{"formula": "H-covered GaP(001)-2×2", "case": "reaction Ga(CH3)3(g) + H* → Ga(CH3)2* + CH4(g) (exchange with a surface group; the molecule's C atom bonds to the surface group's H atom, and the rest of the molecule stays on the surface) at a surface P atom, one H on each dimer, 1.18 nm² cell", "xc": "rev-vdW-DF2//r2SCAN+rVV10", "remark": "not checked against measurements", "activation energy with respect to the adsorbed reactant [eV]": 1.06, "transition state energy with respect to the isolated reactants [eV]": 0.29, "reverse barrier from the adsorbed products [eV]": 1.25, "overall reaction barrier, maximum energy rise from any state to a subsequent state, including product desorption [eV]": 1.06}
{"formula": "T-phase (P4mm) PbZr0.5Ti0.5O3 (001) layer between two grounded Pt (001) contacts", "case": "17 cation planes thick, ending in PbO, ordered alloy, fcc Pt strained to fit the film, abrupt single-domain model, at the interface that the polarization points away from", "xc": "r2SCAN+rVV10", "remark": "not checked against measurements", "areal density of O(film)–Pt(electrode) contacts [per nm²]": 6.3, "shortest O(film)–Pt(electrode) distance [Å]": 1.94, "⟨d⟩ of O(film)–Pt(electrode) contacts [Å]": 1.98, "areal density of Pb(film)–Pt(electrode) contacts [per nm²]": 6.3, "shortest Pb(film)–Pt(electrode) distance [Å]": 2.74, "⟨d⟩ of Pb(film)–Pt(electrode) contacts [Å]": 2.74}
{"formula": "the aqueous cleavage of the Si-O bond of Si(OH)2F-OSiH3 (a cluster model of SiO2) by H2SO4", "case": "3 further explicit waters, etchant at 1 mol/L, its parts already together, associative path", "xc": "r2SCAN-D4/SMD//B3LYP-D4", "remark": "this method missed its lab check", "ΔGPC relative to isolated reactants (T = 25 °C) [kJ mol⁻¹]": 39.3}
{"formula": "EtCp adsorbed on Ni(111)", "xc": "r2SCAN+rVV10//rev-vdW-DF2", "remark": "the same calculation in rev-vdW-DF2 missed its lab check", "ΔE_form (ref. CH4(g) and H2(g)) [eV]": 6.02}
{"formula": "amorphous In-Ga-Zn-O (In:Ga:Zn = 3:2:1)", "case": "O atom (neighbours Ga at 1.85 Å (which has 3 O), Zn at 1.92 Å (4 O), In at 2.13 Å (5 O); 3.26 Å from the defect) at an O vacancy holding two H (charge +1; as H2; the missing O was bonded to 2 In, 1 Ga and 1 Zn; nearest metals Ga at 2.0 Å, Zn at 2.6 Å, In at 2.8 Å, In at 3.1 Å and In at 3.6 Å)", "xc": "LAK on r2SCAN geometries", "remark": "a learned potential made the glass; it may ionize in a larger cell; this form is never the stable one in HSE06", "l = 0 component of the spin population in the atom's PAW augmentation sphere [electrons]": 0.010, "l = 1 projected spin population in the atom's PAW augmentation sphere [electrons]": 0.057}
{"formula": "WN", "sg": "Pm-3m, No. 221", "case": "Zn interstitial migration", "xc": "optB86b-vdW on r2SCAN geometries", "remark": "not checked against measurements", "Em (3D) [eV]": 4.95, "formation energy of the highest transition state for Zn migration, referenced to bulk Zn [eV]": 6.59}
{"formula": "the aqueous equilibrium [Ti(OH)4(H2O)2] + C2H4O3 ⇌ [Ti(C2H3O3)(OH)3(H2O)] + 2 H2O", "case": "ligand, in any protonation state: glycolate", "xc": "ωB97M-V/SMD//B3LYP-D4 with 12 explicit outer waters", "remark": "not checked against measurements, and ωB97M-V/SMD's mean absolute error on binding constants is 1.8 log units", "logarithm of the equilibrium constant (log_10 K) at 25 °C": 11.8, "standard Gibbs free energy of reaction at 25 °C [kJ mol⁻¹]": -67.2}
{"formula": "clean 2×1 surface of pseudomorphic Si0.75Ge0.25(001) with the Si in-plane lattice parameter (in-plane strain −1.0%)", "case": "reaction As (adatom) + Si (top layer) → As (top layer) + Si (adatom) (an adatom's exchange into the top layer), 2.36 nm² cell", "xc": "RPBE//r2SCAN+rVV10", "remark": "not checked against measurements; a bare dimer is flat rather than buckled in some state; one random arrangement of the alloy", "activation barrier [eV]": 1.26, "reverse activation energy [eV]": 1.20}
{"formula": "polar orthorhombic (Pca21) ZrO2 with La on 6.25% of the cation sites and Ta on 6.25% of the cation sites", "case": "stress-free, one quasi-random Zr28La2Ta2O64 cell", "xc": "r2SCAN+rVV10", "direction-averaged clamped-strain static permittivity": 26.9, "static relative permittivity εr along the long axis a at constant strain": 22.7, "clamped static relative permittivity along b": 29.1, "εcc(0) at fixed strain, c being the polar axis": 28.9}
{"formula": "InGaZnO4", "sg": "P2/m, No. 10", "case": "H interstitial neighboring the F interstitial, Ga and Zn ordered in rows, charge 0, C1 symmetry, local vibrational mode: the 3rd highest of 6, a bend or wag of H across its bond to O", "xc": "HSE06 at r2SCAN's lattice", "harmonic wavenumber for a supercell of 84 lattice sites with single-k-point sampling [cm^-1]": 845}
{"formula": "Mo native oxide, modeled as a-MoO3 with 4.1 OH/nm²", "case": "reaction O-H* + MoO2Cl2 → O-MoO2Cl* + HCl, 1.46 nm² cell", "xc": "rev-vdW-DF2//r2SCAN+rVV10", "remark": "not checked against measurements; one patch of a glass that a learned potential made", "ΔE_rxn (separated reactants → separated products) [eV]": 0.11}
{"formula": "interstitial hydrogen in amorphous indium gallium zinc oxide (In:Ga:Zn = 1:3:2)", "case": "168-atom sample no. 6", "xc": "DD-PBE0", "remark": "a learned potential made the glass; not checked against measurements", "Ec − E(+1/-1) between the ground-state sites of the two charge states (q = -1: hydride only) [eV]": 0.00, "(+1/-1) charge transition level below the conduction band minimum, between the most stable site of each charge state [eV]": 0.15}
{"formula": "amorphous In-Ga-Zn-O (In:Ga:Zn = 4:1:1)", "case": "In atom (bonded to 5 O at 2.04 to 2.21 Å), defect-free, quenched sample 4", "xc": "r2SCAN with semicore states", "remark": "such values missed their lab check, which had only other elements; a learned potential made the glass", "¹¹⁵In quadrupolar coupling constant C_Q [MHz]": -248}
{"formula": "the gas-phase reaction As(NHtBu)3 → As(NH2)(NHtBu)2 + Me2C=CH2", "xc": "PBE0-D3(BJ)", "absolute wavenumber of the transition state's imaginary normal mode [cm^-1]": 1085, "transition-state C-H bond length (bond being broken) [Å]": 1.697, "transition-state N-C bond length (bond being broken) [Å]": 1.559, "RTS(N-H) for bond formation [Å]": 1.143}
{"formula": "amorphous oxide of In and Ga in the atomic ratio 1:5", "case": "Ga atom (neighbours O at 1.81, 1.85, 1.87 and 1.89 Å; nearest metal Ga at 3.10 Å; 4.29 Å from the defect) at an O vacancy (charge +1; the missing O was bonded to 4 Ga; nearest metals Ga at 1.9 Å, Ga at 2.1 Å, Ga at 2.4 Å, Ga at 2.4 Å and Ga at 3.2 Å)", "xc": "DFT-r2SCAN", "remark": "a learned potential made the glass; this form is never the stable one in HSE06", "l = 0 component of the spin population in the atom's PAW augmentation sphere [electrons]": 0.005, "l = 1 projected spin population in the atom's PAW augmentation sphere [electrons]": 0.004, "spin-up minus spin-down d occupation in the atom's PAW sphere [electrons]": 0.001}
{"formula": "gas-phase CH3OH activation by Rh(acac) leading to the oxidative addition product RhH(CH3O)(acac)", "case": "acac: acetylacetonate", "xc": "ωB97X-D3(BJ)", "remark": "a ground state's spin is unsure", "entropy of activation along the spin-triplet route from free reactants at 298 K (1 bar standard state) [J/(mol K)]": -154.5, "ZPE term in the triplet-channel enthalpy barrier referenced to infinitely separated reactants [kJ mol⁻¹]": -10.1}